{"formula": "KHgF4", "sg": "I4/mcm", "xc": "DFT (r2SCAN)", "sizes of spin moments (with spin-orbit coupling, Hg) [μB]": 0.33, "sizes of spin moments (with spin-orbit coupling, F) [μB]": 0.16}
{"formula": "tetragonal KIrCl2F4", "sg": "P42/mcm", "xc": "DFT (r2SCAN)", "sizes of spin moments (with spin-orbit coupling, Ir) [μB]": 0.64}
{"formula": "Na3Pa2ZrSe6", "sg": "C2/m", "xc": "DFT (r2SCAN)", "sizes of spin moments (with spin-orbit coupling, Pa) [μB]": 1.19, "sizes of spin moments (with spin-orbit coupling, Zr) [μB]": 0.71}
{"formula": "monoclinic FeHfCl6", "sg": "C2/c", "xc": "r²SCAN+U+rVV10", "sizes of spin moments (with spin-orbit coupling, Fe) [μB]": 3.61}
{"formula": "trigonal TlCr(SeO4)2", "sg": "P-3", "xc": "DFT (r2SCAN)", "sizes of spin moments (with spin-orbit coupling, Cr) [μB]": 2.41}
{"formula": "rhombohedral Rb2U3NpO12", "sg": "R-3m", "xc": "DFT (r2SCAN)", "sizes of spin moments (with spin-orbit coupling, U) [μB]": 0.52, "sizes of spin moments (with spin-orbit coupling, Np) [μB]": 0.96, "net spin moment (with spin-orbit coupling) [μB per formula unit]": 0.82}
{"formula": "orthorhombic La2YbH8", "sg": "Immm", "xc": "DFT (r2SCAN)", "sizes of spin moments (with spin-orbit coupling, Yb) [μB]": 0.14, "net spin moment (with spin-orbit coupling) [μB per formula unit]": 0.12}
{"formula": "Cs2Pt3NpS6", "sg": "Fmmm", "xc": "r²SCAN+rVV10", "sizes of spin moments (with spin-orbit coupling, Np) [μB]": 2.74}
{"formula": "cubic Y12Fe6Bi", "sg": "Im-3", "xc": "DFT (r2SCAN)", "sizes of spin moments (with spin-orbit coupling, Fe) [μB]": 2.21, "net spin moment (with spin-orbit coupling) [μB per formula unit]": 8.95}
{"formula": "Pu5S6", "sg": "C2/m", "xc": "DFT (r2SCAN)", "sizes of spin moments (with spin-orbit coupling, Pu) [μB]": 4.76, "net spin moment (with spin-orbit coupling) [μB per formula unit]": 26.92}
{"formula": "rhombohedral Rb4Ce3USe8", "sg": "R-3m", "xc": "r²SCAN+rVV10", "sizes of spin moments (with spin-orbit coupling, Ce) [μB]": 1.03, "sizes of spin moments (with spin-orbit coupling, U) [μB]": 2.51, "net spin moment (with spin-orbit coupling) [μB per formula unit]": 5.86}
{"formula": "orthorhombic HfCo6Ga6", "sg": "Immm", "xc": "DFT (r2SCAN)", "sizes of spin moments (with spin-orbit coupling, Co) [μB]": 1.66}